- α-BaZr(PO₄)₂ (space group C2/m, No. 12): r2SCAN+rVV10 density 3.94 g/cc, energy relative to the most stable decomposition products -11 meV atom⁻¹, atomisation energy per atom 6.29 eV atom⁻¹
- double perovskite Ba₂MnMoO₆: r2SCAN meta-GGA density 6.32 g/cc, energy relative to the most stable decomposition products -17 meV atom⁻¹, atomisation energy per atom 5.68 eV atom⁻¹
- Si₂BP (space group I2₁2₁2₁, No. 24): r2SCAN meta-GGA density 2.64 g/cc, energy relative to the most stable decomposition products 137 meV atom⁻¹, atomisation energy per atom 4.83 eV atom⁻¹
- strontium peroxide (space group I4/mmm, No. 139): r2SCAN+rVV10 density 4.83 g/cc, energy relative to the most stable decomposition products -113 meV atom⁻¹, atomisation energy per atom 4.71 eV atom⁻¹; vs measured: density = 4.78 g/cm³
- AcIr₂ (space group Fd3̄m, No. 227): r2SCAN meta-GGA density 16.87 g/cc, energy relative to the most stable decomposition products -90 meV atom⁻¹, atomisation energy per atom 6.54 eV atom⁻¹, total density of states (TDOS) at EF 0.32 per eV per atom
- HfMn₂ (space group P6₃/mmc, No. 194): r2SCAN meta-GGA density 10.07 g/cc, energy relative to the most stable decomposition products -81 meV atom⁻¹, atomisation energy per atom 4.49 eV atom⁻¹, total density of states (TDOS) at EF 0.49 per eV per atom
- NiAs-type titanium monoantimonide: rev-vdW-DF2 density 6.45 g/cc, energy relative to the most stable decomposition products 14 meV atom⁻¹, total density of states (TDOS) at EF 0.95 per eV per atom
- K2HgSnTe4 (space group I-42m): r2SCAN meta-GGA density 5.36 g/cc, energy relative to the most stable decomposition products -15 meV atom⁻¹, atomisation energy per atom 2.51 eV atom⁻¹
- Ce₂Ru₂Tl (space group Cmmm, No. 65): r2SCAN meta-GGA density 10.17 g/cc, energy relative to the most stable decomposition products 37 meV atom⁻¹, atomisation energy per atom 4.95 eV atom⁻¹, total density of states (TDOS) at EF 0.85 per eV per atom
- KC₃O₅N₄H (space group P2₁/c, No. 14): r2SCAN meta-GGA density 2.07 g/cc, energy relative to the most stable decomposition products 649 meV atom⁻¹, atomisation energy per atom 4.59 eV atom⁻¹
- AgCdAlTe3 (space group Cc): r2SCAN+rVV10 density 5.51 g/cc, energy relative to the most stable decomposition products 13 meV atom⁻¹, atomisation energy per atom 3.05 eV atom⁻¹
- Pt₃Se₄ (space group R3̄m, No. 166): rev-vdW-DF2 density 10.63 g/cc, energy relative to the most stable decomposition products 11 meV atom⁻¹, total density of states (TDOS) at EF 0.34 per eV per atom
- MgCoAs₂O₇ (space group C2, No. 5): r2SCAN+U density 4.39 g/cc, energy relative to the most stable decomposition products 9 meV atom⁻¹
- CuMg₂IrO₆ (space group P2₁/c, No. 14): r2SCAN+U density 6.41 g/cc, energy relative to the most stable decomposition products 47 meV atom⁻¹
- ScCrF₆ (space group Fm3̄m, No. 225): r2SCAN meta-GGA density 2.92 g/cc, energy relative to the most stable decomposition products 7 meV atom⁻¹, atomisation energy per atom 5.26 eV atom⁻¹
- CaB2C6 (space group Amm2): r2SCAN meta-GGA density 2.16 g/cc, energy relative to the most stable decomposition products 49 meV atom⁻¹, atomisation energy per atom 6.88 eV atom⁻¹